Formula	Space group	Theory	Result
HfTiVN₃	P3m1, trigonal	PW91	formation energy -1.50 eV per atom
ordered Ga₀.₅Al₀.₅Sb	Ima2, orthorhombic	PET-OMAD-S (machine-learned potential)	volume 28.8 Å³ per atom